DFT results

LDA run on low cristobalite (silicon dioxide) (remark: doubtful: it includes the strain energy of another functional's geometry) finished: energy relative to the P1 structure = -44.07 meV/atom